First-principles data

monoclinic CuHf4NiSb2 (Pm) by r²SCAN => resistivity times mean free path along worst axis 67.3 ×10⁻¹⁶ Ω m²
rhombohedral Al3Au6Sr2 (R-3c) by r²SCAN => resistivity times mean free path along worst axis 28.0 ×10⁻¹⁶ Ω m²
tetragonal ordered ZrCuSiAs0.5P0.5 (P4mm) by r²SCAN => resistivity times mean free path along worst axis 60.3 ×10⁻¹⁶ Ω m²
tetragonal FeNiTi2 (P4/mmm) by r²SCAN => resistivity times mean free path along worst axis 7.88 ×10⁻¹⁶ Ω m², spin polarisation of current 35 %
hexagonal Ni12P7Y2 (P-6) by r²SCAN => resistivity times mean free path along worst axis 57.6 ×10⁻¹⁶ Ω m²
monoclinic Ba2IN2 (C2/c) by r²SCAN+rVV10 => resistivity times mean free path along worst axis 935 ×10⁻¹⁶ Ω m²
monoclinic Ge3Ni7 (C2/m) by r²SCAN => resistivity times mean free path along worst axis 19.0 ×10⁻¹⁶ Ω m²
Ag5GaAl2 (Pbam) by r²SCAN => resistivity times mean free path along worst axis 13.3 ×10⁻¹⁶ Ω m²
Cr3SnN (P-4m2) by r²SCAN => resistivity times mean free path along worst axis 43.4 ×10⁻¹⁶ Ω m²
tetragonal Cu2InZr2 (P4_2/mnm) by r²SCAN => resistivity times mean free path along worst axis 42.0 ×10⁻¹⁶ Ω m², spin polarisation of current -12 %
hexagonal Au3Ba2Ga6 (P-62m) by r²SCAN => resistivity times mean free path along worst axis 31.3 ×10⁻¹⁶ Ω m²
tetragonal AlPd5Ti (P4/mmm) by r²SCAN => resistivity times mean free path along worst axis 32.0 ×10⁻¹⁶ Ω m²